Calculated properties

Q: What does HSE06 (relaxed in HSE06) give for the F-for-O substitution in amorphous Ga-Zn oxide with 5 Ga to every 1 Zn (EF at the conduction band edge, referenced to half the total energies of F2 and O2) (remark: a learned potential made the glass; not checked against measurements)?
A: The standard deviation of the formation energy over sites, charge state +1 is 0.39 eV and the standard deviation of the formation energy over sites, charge state -1 is 0.43 eV.

Task: estimate the GGA-PBEsol result for the band of the antisymmetric deformation of GeH3 bonded to Ge (2 modes per cell) at the reacting site after the step GeH4(g) → GeH3* + H* (at neighbouring atoms of two dimers in one row (bare Si and bare Ge)) on clean Si(001)-2×1 (2.4 nm² cell) (remark: not checked against measurements; the product may have lower forms).
Answer: IIR per cell (E ⊥ surface) 0.3 km/mol

Q: What does scalar-relativistic PBE0 give for a single gas-phase pair of neutral Os and Hg atoms (pair energy minus the sum of the isolated-atom energies, lowest state found) (remark: not checked against measurements)?
A: The E_int at R = 1 Å is 339.8 eV and the E_int at R = 1.1 Å is 214.3 eV.

Task: estimate the r²SCAN result for a Ga atom (bonded to 4 O; 3.64 Å from the defect) at interstitial H (charge +1; as a hydroxyl; nearest metals Ga at 2.3 Å, In at 2.6 Å, In at 2.8 Å, Ga at 3.1 Å and In at 3.2 Å) in amorphous In-Ga-Zn oxide (In:Ga:Zn = 2:1:1) (remark: such values missed their lab check; a learned potential made the glass; includes a lasting rearrangement of the glass).
Answer: NQCC C_Q for Ga-71 15.5 MHz and quadrupole asymmetry parameter η 0.34

Q: What does TASK on r2SCAN+rVV10 geometries give for a shorted metal-ferroelectric-metal structure of Pca2_1 ZrO2(001) with W(110) as top and bottom electrodes (8 cation planes thick, bcc W strained to fit the film, abrupt single-domain model, polarization counted from cubic fluorite, with 1/2 H added for each outermost cation at its top interface, at the top electrode) (remark: the same calculation in r2SCAN+rVV10 missed its lab check; includes any change in the interface's bonding)?
A: The switching-induced shift of the electron injection barrier (P away from minus toward the electrode) is -0.18 eV.

Q: What does DD-PBE0 on HSE06 geometries give for a complex of substitutional oxygen on the phosphorus site and substitutional silicon on the gallium site in GaP (gallium(III) phosphide) (charge +1, spin 1/2, about Cs symmetry, nucleus: Ga with 4 P at 2.36 to 2.38 Å, 3.8 Å from the atom with the most spin, mean of 2 alike) (remark: this charge is never the stable one; the isotropic part lacks core polarization)?
A: The ⁶⁹Ga isotropic hyperfine coupling is 49.4 MHz and the ⁶⁹Ga anisotropic hyperfine parameter b (A∥ = a + 2b) is 2.88 MHz.

Q: What does optB88-vdW//rev-vdW-DF2 give for the surface reaction CH3CH2I* → CH2CH2I* + H* on the (110) face of molybdenum with 1.1 preadsorbed C6H5CH3 per nm² (simulation cell of 1.75 nm² in the surface plane) (remark: the same calculation in rev-vdW-DF2 missed its lab check on clean surfaces' barriers; an adsorbed state may be short-lived; the path may rise further; only an estimate, as no saddle converged; further bonds break past the saddle; the top lies below the separated reactants or products)?
A: The activation energy of the reverse reaction from the separately adsorbed products is -0.05 eV.

Task: estimate the r2SCAN+rVV10 result for wurtzite-structure AlN containing 16.7 at.% zinc and 16.7 at.% titanium relative to total cations (film orientation (0001), biaxial strain -2%, one Al32Zn8Ti8N48 SQS, switching path: uniform, via layered hexagonal) (remark: this method missed its lab check; real films switch at far lower fields).
Answer: intrinsic coercive field for forward switching, from the steepest slope of the energy path 38.6 MV/cm and backward-switching intrinsic Ec, from the steepest gradient of the energy–polarization path 37.2 MV/cm

Task: estimate the RPBE//r2SCAN+rVV10 result for the reaction Co(CH3CN)* + CH3CN(g) → Co(CH3CN)2* at the added Co atom (originally bonded to 4 Cl) on CoCl2(10-14) with one added CoCl2 unit (lateral cell area of 1.49 nm²) (remark: not checked against measurements; its electronic state is in doubt).
Answer: reaction energy of ligand uptake 0.06 eV

Task: estimate the optB88-vdW//rev-vdW-DF2 result for the reaction Ni(iPr-amd)2(g) + 2 SiH2I2(g) → NiSi2(s) + 2 CH3CH(CH3)NCHCH3(g) + 2 CH3CN(g) + C2H2(g) + 2 H2(g) + 4 HI(g) (iPr-amd: N,N'-diisopropylacetamidinate) (remark: this method missed its lab check, putting depositions too far uphill).
Answer: reaction energy (electronic) 6.92 eV, Gibbs free energy change at 200 °C for gaseous reactants and products each at 1 bar 0.22 eV, Gibbs free energy change at 300 °C for gaseous reactants and products each at 1 bar -0.97 eV and Gibbs free energy change at 400 °C for gaseous reactants and products each at 1 bar -2.15 eV

Task: estimate the PW6B95-D3(BJ)//ωB97X-D3(BJ) result for the protonolysis reaction BCl(NH2)2(g) + NH3(g) → B(NH2)3(g) + HCl(g) (remark: the same calculation in ωB97M-V missed its lab check on activation energies).
Answer: activation enthalpy ΔH‡ at 298 K for the singlet pathway from isolated reactants 44.5 kJ/mol

Task: estimate the rev-vdW-DF2 result for the band of the symmetric Mo-Cl stretch of Cl bonded to Mo (one mode per cell) at the reacting site before the step O-MoCl4* + N2H4 → O-MoCl3(NHNH2)* + HCl (earlier: MoCl5 binds at O-H and loses Cl as HCl) on α-cristobalite SiO2(101) with 4.9 single silanols per nm² (1.6 nm² cell) (remark: not checked against measurements).
Answer: IIR per cell (E ⊥ surface) 14 km/mol

Task: estimate the RPBE//r2SCAN+rVV10 result for the reaction Cr* + F* + CH4(g) → Cr(CH3)* + HF(g) at a top Cr atom (originally bonded to 5 F) on CrF3(01-12) at its fivefold site (1.27 nm² cell) (remark: not checked against measurements; its electronic state is in doubt).
Answer: reaction energy of ligand uptake 1.98 eV

Task: estimate the optB88-vdW on rev-vdW-DF2 geometries result for an ordered monolayer of the aminosilane C12H29NSi (O-H* + R-SiMe2(NMe2) → O-SiMe2R* + HNMe2, R = octyl) on hydroxylated rutile SnO2(110), with 4.7 terminal OH and 4.7 bridging OH per nm² (molecules packed at 3.11 per nm², 2 to a cell) (remark: this kind of calculation missed its lab check; sensitive to the slab's thickness; such changes were mostly too negative).
Answer: coating-induced vacuum level shift without band bending -0.39 eV

Q: What does r²SCAN give for tantalum diffusion via vacancies in NbAl3 (niobium trialuminide) (I4/mmm) (Al sublattice, paired with V_Al, rich limits at the elemental references or the onset of spontaneous vacancy formation, other compounds not considered) (remark: this method missed its lab check; an upper bound; diffusion in real samples may be far faster)?
A: The activation energy of diffusion with equilibrium vacancies, Nb-rich is 2.76 eV and the activation energy of diffusion with equilibrium vacancies, Al-rich is 3.40 eV.

Q: What does DLPNO-CCSD(T)/CBS//B3LYP-D4 plus ωB97M-V/SMD solvation with no outer waters give for the aqueous redox couple [TeO2F2(OH)2]²⁻/[TeO2F2]²⁻, written as [TeO2F2(OH)2]²⁻ + 2 H⁺ + 2 e⁻ ⇌ [TeO2F2]²⁻ + 2 H2O (remark: the same calculation in ωB97M-V/SMD missed its lab check; the method's mean absolute error on like measurements is 0.29 V)?
A: The standard electrode potential vs SHE is 1.08 V.

Q: What does r²SCAN give for oxygen interstitial near the heterointerface of an amorphous HfO2 film on amorphous SiO2 (on the a-SiO2 side, 4.0 Å from interface 1, bonds: 2 O at charge +2, 3 Hf at charge -2, Fermi level at the valence band maximum of a-HfO2, chemical potential from O2 molecules) (remark: one site in one model; its depth differs with its charge; not checked against measurements)?
A: The formation energy for a defect charge of +2 is 1.09 eV and the formation energy for a defect charge of +1 is 1.07 eV.

Q: What does r2SCAN+rVV10 give for antimony cluster containing 2 atoms, supported on iridium(111) (most stable structure located, not reacted with the substrate) (remark: this method missed its lab check)?
A: The average adatom–adatom binding energy per atom of the cluster, isolated-adatom reference (positive = attractive) is -0.04 eV, the energy to remove one atom from the cluster as an isolated adatom is -0.08 eV and the average energy per atom needed to remove all atoms of the cluster from the surface to vacuum as free atoms is 4.77 eV.

Q: What does HSE06 ΔSCF on r2SCAN+rVV10 geometries give for an N atom (in C4H13N2OTi; bonded to 2 C and Ti) of the adsorbed product of the step O-Ti(NMe2)3* + H2O → O-Ti(NMe2)2(OH)* + HNMe2 (earlier: Ti(NMe2)4 binds at O-H and loses NMe2 as HNMe2) on amorphous InGaZnO4 with 6.9 OH per nm² (coverage 0.86 per nm²) (remark: its lab check passed, but had no case like this; one small patch, and a learned potential made the glass; the surface is metastable, as it has a lower form; the product may have lower forms)?
A: The BE(N 1s) relative to E_vac of the surface prior to adsorption (single-line experimental calibration) is 402.79 eV.

Q: What does r2SCAN+rVV10 give for the reaction F* + H* → HF(g) (recombinative desorption) at facing atoms of two dimer rows (Ge-F and Ge-H) on otherwise clean Si(001)-2×1 (2.36 nm² cell) (remark: a state with two lone dangling bonds may have a lower, spin-polarized form)?
A: The zero-point energy correction to the reaction energy to the separated products is -0.02 eV.

Task: estimate the PBEsol on HSE06 geometries result for a complex of substitutional oxygen on the nitrogen site and substitutional zirconium on the aluminum site in AlN (aluminium nitride) (charge -1, spin 1/2, about Cs symmetry, nucleus: Al with 4 N at 1.85 to 1.89 Å, 3.32 Å from the atom with the most spin, mean of 2 alike) (remark: the isotropic part lacks core polarization).
Answer: isotropic hyperfine parameter a for ²⁷Al 25.3 MHz and ²⁷Al dipolar hyperfine coupling b (A∥ = a_iso + 2b) 1.36 MHz

Q: What does r²SCAN give for a complex of substitutional carbon on the oxygen site and substitutional scandium on the hafnium site in ordered Hf0.5Zr0.5O2 (Pc) (polar orthorhombic, layer-by-layer Hf/Zr ordering on (001), defect charge -1, O site (nearest neighbors: 2 Hf at 2.04–2.13 Å, 1 Zr at 2.17 Å)) (remark: such values missed their lab check, which had only other elements)?
A: The initial-state Zr 3d core-level binding energy shift relative to the pristine crystal for an atom 2.6 Å from the defect center is -0.71 eV, the initial-state Hf 4f core-level binding energy shift relative to the pristine crystal for an atom 3.0 Å from the defect center is -0.51 eV, the initial-state Zr 3d core-level binding energy shift relative to the pristine crystal for an atom 3.1 Å from the defect center is -0.41 eV and the initial-state Hf 4f core-level binding energy shift relative to the pristine crystal for an atom 4.8 Å from the defect center is -0.29 eV.

Q: What does r²SCAN give for nitrogen trapped by the carbon vacancy in WC (tungsten monocarbide) (P-6m2) (6 W and 2 C around the nitrogen atom)?
A: The N Bader charge is -1.47 e and the V_Bader(N) is 9.1 Å³.

Task: estimate the HSE06 on r2SCAN+rVV10 geometries result for polar orthorhombic (Pca21) Hf0.5Zr0.5O2 with Ba on 3.12% of the cation sites and compensating vacancies on 1.56% of the O sites ((111) film, +1% biaxial strain, Zr16Hf15BaO63 SQS cell, homogeneous polarization switching via the tetragonal phase) (remark: not checked against measurements; the reversed state isn't stable).
Answer: energy barrier to the tetragonal phase 40.5 meV per formula unit

Q: What does ωB97M-V/SMD//B3LYP-D4 give for the aqueous oxidation of the Si-H bond of Si-H on the dimer of a nine-atom cage cut from Si(100) and capped with H (a cluster model of silicon) by H2O2 with HCl (concerted oxidation pathway, 3 extra explicit waters, 1 mol L⁻¹ pre-associated etchant) (remark: this method missed its lab check; probably too high, as this functional overestimates saddles with a long O-O bond)?
A: The activation Gibbs energy ΔG‡ with respect to separated reactants, Si–O and H–O bonds forming, Si–H and O–O bonds breaking, H transfer, 25 °C is 134.6 kJ/mol.

Task: estimate the rev-vdW-DF2 result for an ordered monolayer of the thiol C12H23F3S (R-SH → RS* + ½ H2, R = 12,12,12-trifluorododecyl) on bare Al(111) surface (molecules packed at 4.84 per nm², 1 to a cell) (remark: this kind of calculation missed its lab check).
Answer: ML thickness (top atom of uncoated substrate to top atom of film, leaving out H) 16.1 Å

Q: What does ωB97X-D3(BJ) give for the transition state of the gas-phase abstraction Ir(acac)3 + H → Ir(CH3C(O)CHC(CH2)O)(acac)2 + H2 (doublet path; acac: acetylacetonate)?
A: The breaking carbon–hydrogen bond distance is 1.32 Å, the Mayer bond index of the breaking C···H bond is 0.51, the r_H–H (bond being formed) is 0.96 Å and the Mayer bond order of the forming H-H bond is 0.48.

Task: estimate the RPBE on r2SCAN geometries result for manganese diffusion via vacancies in AlSc (Pm-3m) (Sc-site substitutional–vacancy pair, vacancy also on the Sc site) (remark: the same calculation in r2SCAN missed its lab check; the whole cell distorts, so it may depend on the cell's size; an upper bound).
Answer: diffusion activation energy at constant vacancy concentration 1.33 eV

Task: estimate the r2SCAN ΔSCF on r2SCAN+rVV10 geometries result for a surface P atom (bonded to 3 In, and to O of the adsorbate; 0.2 Å below the adsorbate-free surface's top heavy atom) beside reacted H2O2 (split into O (on P) and H2O (on In)) on pristine InP(110) (surface concentration Γ = 0.68 nm⁻²) (remark: its lab check passed, but had no case like this; other products may be lower).
Answer: BE(P 2p3/2) relative to E_vac of the surface prior to adsorption (single-line experimental calibration) 134.80 eV, P 2p3/2 chemical shift referenced to the substrate's own P 2p3/2 line 1.48 eV, initial-state term of ΔEB(P 2p3/2) relative to the substrate line 1.10 eV and final-state term of ΔEB(P 2p3/2) relative to the substrate peak 0.38 eV

Q: What does r2SCAN on r2SCAN+rVV10 geometries give for one Kr atom in amorphous phase of Ga2O3 (at one cell's bottleneck, in a ring of 6 Ga and 6 O atoms, centred 1.16 Å from the nearest atom of the undisturbed glass, closest contact Kr to O 2.64 Å) (remark: not checked against measurements; a learned potential made the glass; bonds of the glass change; a lower path may be missing)?
A: The permeation energy barrier ΔE_perm (top of the easiest pathway through the glass, with the free gas as zero) is 5.97 eV and the migration barrier from the lowest-energy site to the highest saddle point on the most favorable path through the glass is 5.10 eV.

Task: estimate the r2SCAN+rVV10 with HSE06 band edges result for interstitial C in stibnite Sb2S3 (Pnma) (remark: a lower state may be missing).
Answer: ZPL energy for hole capture by the +3 charge state 0.94 eV, Franck–Condon shift for hole capture at charge +3 0.42 eV, mean phonon energy Eph for capture of a hole by the +3 charge state 18 meV, lower bound on the Huang–Rhys factor S for hole capture in charge state +3 22.7, ΔEb (classical, nonradiative hole capture, q = +3) 0.17 eV and full width at half maximum of the emission band at 300 K for hole capture at charge +3 0.35 eV

Q: What does r2SCAN+rVV10 give for the etch step *Ti + *OH + HCl(g) → *Ti-Cl + H2O(g) (HCl turning OH into H2O; once the site has reacted with 1 HCl) on bare anatase TiO2(101) (lateral cell area of 1.16 nm²) (remark: not checked against measurements; a higher saddle may lie on the way; the barrier may be largely the molecule's release from another site)?
A: The overall barrier height with desorption, max(Ej − Ei) for state j after state i is 0.80 eV.